r2SCAN predicts that ordered RbPt$_2$Se$_{1.5}$S$_{1.5}$ (space group P1, triclinic) has an E$_{form}$ of -0.79 eV atom⁻¹.